At the GGA-PBEsol level, a single manganese adatom at an A-type step, with its square microfacet, on Re(0001) (remark: the same calculation in r2SCAN+rVV10 missed its lab check on barriers; functionals disagree on its spin) shows an activation energy for adatom hopping on the upper terrace of 0.032 eV, a step-edge diffusion barrier (hopping along the step's foot) of 0.591 eV, an energy barrier for an adatom at the upper step edge to hop down to the lower terrace of 0.406 eV, an E$_{ES}$ (hopping), descent saddle relative to terrace saddle of 0.474 eV, a downhill exchange barrier at the step, from the upper edge of 0.585 eV and an Ehrlich-Schwoebel (ES) barrier, exchange mechanism, as descent saddle minus terrace saddle of 0.653 eV. At the rev-vdW-DF2 level, the reaction Al(CH3CH(CH2)CH3)Br* → AlBr* + CH3CH(CH2)CH3* on Al-terminated D023-ZrAl3(110) (remark: this method puts whole depositions too far uphill) shows a Δ$_r$E for separately adsorbed species of 0.43 eV. According to HSE06 (partly with r2SCAN force constants) + T-matrix and Boltzmann transport, interstitial Co in wurtzite AlN (P63mc) (charge +1, 2 unpaired electrons, no free-carrier scattering, 1e20 defects/cm³, averaged over directions) (remark: the same calculation in r2SCAN missed its lab check on dopants that give free carriers; the defect's scattering is probably a little low; leaves out scattering by the defect's spin or reorientation) has a κ$_{lat}$ at room temperature with boundary scattering (L = 20 nm) of 27.7 W/(m·K), a κ$_{lat}$ at room temperature with boundary scattering (L = 100 nm) of 56.5 W/(m·K) and a κ$_{lat}$ at room temperature with boundary scattering (L = 1000 nm) of 95.5 W/(m·K). At the r2SCAN+rVV10 on rev-vdW-DF2 geometries level, an ordered monolayer of the carboxylic acid C7H6O2 (R-COOH → RCOO* + ½ H2, R = phenyl) on bare Cu(110) (4.46 molecules per nm², 2 per cell) (remark: not checked against measurements; a thicker slab binds a little more weakly) shows a ΔE$_{rxn}$ per molecule (vs uncoated surface + gas, negative if favourable) of -1.81 eV. At the r²SCAN level, an O atom (bonded to 2 Ga and 1 Zn; 3.48 Å from the defect) at an O vacancy with one H 3.3 Å away (charge -1; as H on metal; the missing O was bonded to 2 Ga and 1 Zn; the metals nearest to the vacant site are In at 1.5 Å, Ga at 1.8 Å, Zn at 2.1 Å, In at 3.2 Å and Ga at 3.3 Å) in a-In–Ga–Zn–O with cation ratio In:Ga:Zn = 1:2:1 (remark: not checked against measurements; a learned potential made the glass; metals trap two of the electrons, and in HSE06 such forms are almost never as stable as charge +1; without the cell's charged background, about 0.2 eV higher per unit of positive charge; with the core hole its sign may differ) shows an initial-state chemical shift of the O 1s binding energy from its mean in the defect-free film of -0.14 eV and an initial-state chemical shift of the O 1s XPS binding energy from the same atom's defect-free value of -0.02 eV. According to optB88-vdW on rev-vdW-DF2 geometries, an ordered monolayer of the sulfonic acid C12H26O3S (R-SO3H → RSO3* + ½ H2, R = dodecyl) on bare Ag(111) (3.47 molecules per nm², 1 per cell) (remark: not checked against measurements) has a ΔE$_{rxn}$ per molecule (vs uncoated surface + gas, negative if favourable) of -2.25 eV. According to PBEsol ΔSCF on r2SCAN+rVV10 geometries, a surface Ni atom (bonded to 4 Si, and to Cl and W of the adsorbate; 0.2 Å above the adsorbate-free surface's top heavy atom) beside intact adsorbed WCl5 on bare NiSi(010), in the setting Pnma, whose b is the shortest axis (coverage 0.89 per nm²) (remark: its lab check passed, but had no case like this; the thin slab distorts; the surface is metastable, as it has a lower form; at best metastable, as a reacted form is lower) has a Ni 2p3/2 CLS relative to the substrate component of -0.75 eV. At the rev-vdW-DF2 level, the band of the Si-H stretch of SiH bonded to Ge and two Si (one mode per cell) beside the reacting site before the step B2H6(g) → BH3* + BH3(g) (at two bonded surface atoms (bare Ge and bare Ge)) on otherwise H-terminated Si(110) (1.3 nm² surface cell) shows a wave number (harmonic) of 2049 cm-1.